| Formula | Symmetry | Functional | Result | measured |
|---|---|---|---|---|
| MgBaS$_2$O$_8$ | No. 164 | PBEsol | arithmetic mean of the Voigt and Reuss shear moduli 37.95 GPa; Hill-averaged Young's modulus 96.06 GPa; stiffness matrix element C11 142.0 GPa; stiffness matrix element C12 60.34 GPa; stiffness matrix element C13 37.43 GPa | - |
| calcium molybdenum oxide (CaMoO$_4$) | No. 63 | PBEsol | arithmetic mean of the Voigt and Reuss shear moduli 20.57 GPa; Hill-averaged Young's modulus 54.70 GPa; ν (Hill average) 0.330; isotropic aggregate V$_P$ 4.601 km/s; shear sound speed (polycrystalline) 2.319 km/s | CaMoO4 (I41/a): Young's modulus 103 GPa, longitudinal speed of sound 5.634 km/s (293 K, Hill average from single-crystal elastic constants); CaMoO4 (powellite, I41/a): shear modulus 39.9 GPa (single crystal, 298 K, isotropic average); CaMoO4 (tetragonal, I41/a): Poisson's ratio 0.286 (single crystal, 298 K, Hill average of single-crystal constants, adiabatic, ultrasonic pulse), transverse speed of sound 3.066 km/s (single crystal, 298 K, Hill average of single-crystal constants, adiabatic, ultrasonic pulse) |
| MgZnTiSnO6 | R3 | MACE-MPA-0 (machine-learned potential) | arithmetic mean of the Voigt and Reuss shear moduli 53.71 GPa; Hill-averaged Young's modulus 140.3 GPa; stiffness matrix element C11 246.1 GPa; stiffness matrix element C12 103.2 GPa; stiffness matrix element C13 51.80 GPa; stiffness matrix element C33 198.6 GPa | - |
| Y-Pt-Al compound YPtAl | No. 189 | HSEsol | arithmetic mean of the Voigt and Reuss shear moduli 41.96 GPa; Hill-averaged Young's modulus 113.0 GPa; stiffness matrix element C11 160.8 GPa; stiffness matrix element C12 95.53 GPa; stiffness matrix element C13 102.2 GPa; stiffness matrix element C33 187.4 GPa | - |
| AlInWO6 | P312 | LDA | arithmetic mean of the Voigt and Reuss shear moduli 134.0 GPa; Hill-averaged Young's modulus 340.0 GPa; highest Γ-point phonon frequency of the simulation cell 851.9 cm⁻¹; ΔH$_{mix}$ relative to Al$_2$WO$_6$ (P$\bar{3}$1m) and In$_2$WO$_6$ (P$\bar{3}$1m) 32.15 meV per atom; ν (Hill average) 0.269; isotropic aggregate V$_P$ 7.500 km/s | - |
| Y-Fe-Zn compound YFe$_2$Zn | No. 160 | PET-OMat-S (machine-learned potential) | arithmetic mean of the Voigt and Reuss shear moduli 37.86 GPa; Hill-averaged Young's modulus 97.71 GPa; stiffness matrix element C11 164.8 GPa; stiffness matrix element C12 66.82 GPa; stiffness matrix element C13 41.57 GPa; stiffness matrix element C33 99.94 GPa | - |
| cadmium zinc selenide (Cd$_3$Zn$_4$Se$_7$) | No. 146 | PET-OMat-S (machine-learned potential) | arithmetic mean of the Voigt and Reuss shear moduli 21.34 GPa; Hill-averaged Young's modulus 56.04 GPa; stiffness matrix element C11 83.54 GPa; stiffness matrix element C12 35.50 GPa; stiffness matrix element C13 30.52 GPa; stiffness matrix element C33 89.76 GPa | - |
| Sc-Hf-Pt-Zn compound ScHfPtZn | No. 99 | PET-OMAD-S (machine-learned potential) | arithmetic mean of the Voigt and Reuss shear moduli 42.97 GPa; Hill-averaged Young's modulus 114.2 GPa; stiffness matrix element C11 140.2 GPa; stiffness matrix element C12 106.6 GPa; stiffness matrix element C13 87.35 GPa; stiffness matrix element C33 155.5 GPa | - |
| scandium indium sulfide (Sc$_2$InS) | No. 166 | PET-OMat-S (machine-learned potential) | arithmetic mean of the Voigt and Reuss shear moduli 35.67 GPa; Hill-averaged Young's modulus 91.89 GPa; stiffness matrix element C11 120.9 GPa; stiffness matrix element C12 34.77 GPa; stiffness matrix element C13 57.68 GPa; stiffness matrix element C33 109.5 GPa | - |
| HfSnO4 | P21/m | PBEsol | arithmetic mean of the Voigt and Reuss shear moduli 66.95 GPa; Hill-averaged Young's modulus 176.6 GPa; ν (Hill average) 0.319; isotropic aggregate V$_P$ 5.363 km/s; shear sound speed (polycrystalline) 2.765 km/s | - |
| Zn$_3$Cd$_2$S$_2$Te$_3$ | No. 160 | PBEsol | arithmetic mean of the Voigt and Reuss shear moduli 20.11 GPa; Hill-averaged Young's modulus 53.50 GPa; stiffness matrix element C11 81.68 GPa; stiffness matrix element C12 37.71 GPa; stiffness matrix element C13 34.49 GPa; stiffness matrix element C33 96.52 GPa | - |
| In$_3$AgP$_2$Se$_2$ | No. 115 | MACE-MPA-0 (machine-learned potential) | arithmetic mean of the Voigt and Reuss shear moduli 17.37 GPa; Hill-averaged Young's modulus 46.77 GPa; stiffness matrix element C11 82.02 GPa; stiffness matrix element C12 27.26 GPa; stiffness matrix element C13 42.62 GPa; stiffness matrix element C33 66.92 GPa | - |